Simulation summary

lead(II) tellurate (PbTeO4) [#15] was studied in r2SCAN+rVV10, where its net magnetic moment equals 0.00 μB/atom.
Nb2 S3 [#162] was studied in r²SCAN, where its volume equals 18.2 Å³/atom.
Ag1 Ba4 F4 Li1 Na2 Te4 [#115] was studied in r2SCAN+rVV10, where its density equals 5.43 g/cm³, its energy above competing phases equals 118 meV/atom and its cohesive energy equals 4.22 eV/atom.
In1 N1 Zr3 [#63] was studied in r2SCAN+rVV10, where its shear modulus equals 81 GPa and its Young's modulus equals 204 GPa.
Within B3LYP, Cl1 Cu16 Ge7 La1 S31 Zn8 [#8] is found to have a density of 4.10 g/cm³.
Ba3 Se1 Si3 Sn1 [#161] was studied in r2SCAN+rVV10, where its formation energy equals -0.92 eV/atom.
Within HSE, Na2 Pt1 Te3 [#12] is found to have a calculated least direct gap of 1.13 eV and a calculated band gap with spin-orbit coupling of 0.43 eV.
Within r²SCAN, Au1 S24 Sc23 Se24 [#1] is found to have a net magnetic moment of 0.00 μB/atom.